(101)-oriented alpha-cristobalite SiO₂ with a silanol number of 4.9 OH/nm2 (all single silanols), reaction O-H* + SnMe(NMe2)3 → O-Sn(NMe2)3* + CH4 (first ligand exchange), simulation cell of area 1.63 nm² by HSE06-D3(BJ)//r2SCAN+rVV10 with a ωB97M-V cluster correction (remark: r2SCAN+rVV10 missed its lab check on barriers; a barrierless path may exist) → barrier height ΔE‡ referenced to the adsorbed reactant state 1.61 eV, barrier height measured from the separated reactants 0.27 eV, E(TS) − E(adsorbed products) 2.13 eV